TaAuNi2 [I4/mmm], on the lattice of TaRhNi2 by hybrid DFT (HSE06) -> magnetic moment 0.10 μB per atom
MnFe2Al3 [P4/mmm] by hybrid DFT (HSE06) (remark: doubtful: the run may have ended in a false, metastable or unconverged electronic or spin state) -> magnetic moment 0.62 μB per atom
VPt₃ intermetallic [#221], ε_[111] = -1%, uniaxial by DFT (r2SCAN) (remark: doubtful) -> magnetic moment 0.33 μB per atom [measured: unstrained VPt3 (Cu3Au type, Pm-3m): saturation moment per atom = 0.0253 μB (atomically ordered)]
Co₂NiAl intermetallic [#123] by DFT (r2SCAN) -> magnetic moment 0.78 μB per atom
Co₂Si (cobalt silicide) [#189], using the Pd₂Si cell parameters by r2SCAN+rVV10 -> magnetic moment 1.05 μB per atom
Mn2NiPt9 [P-3m1], +2.4% biaxial strain in the (0001) plane, other dimensions held by AM05 -> magnetic moment 0.80 μB per atom
TiVTaS₆ (titanium vanadium tantalum sulfide) [#156], using the TiSnTaS₆ cell parameters by BEEF-vdW (remark: doubtful: it relaxed to a cell whose proportions differ from the given one's by over 8%) -> magnetic moment 0.12 μB per atom
W₂Co₃Cu intermetallic [#166] by LDA (VWN) -> magnetic moment 0.00 μB per atom
NaRuF6 [R-3] by r2SCAN+rVV10 -> magnetic moment 0.38 μB per atom
CsNaMoCl₆ (cesium sodium molybdenum chloride) [#149], biaxially strained by -2.4% in the (0001) plane by r2SCAN+rVV10 -> magnetic moment 0.22 μB per atom
CaFe₂As₂ (calcium iron arsenide) [#164] by SCAN (remark: not the ground state) -> magnetic moment 1.19 μB per atom
Hf₂TiMnAl₃ intermetallic [#183] by DFT-LDA -> magnetic moment 0.21 μB per atom
Ti₂Au₃ intermetallic [#12] by DFT (PBEsol) -> magnetic moment 0.27 μB per atom
Zn₂MnBa₂As₂O₂ [#139], biaxially strained by +1% in the (001) plane by AM05 -> magnetic moment 0.54 μB per atom
TaCrIr₁₀ intermetallic [#12] by r2SCAN+rVV10 -> magnetic moment 0.09 μB per atom
Gd2Ni2Si5Ge [Amm2] by DFT (r2SCAN) -> magnetic moment 1.41 μB per atom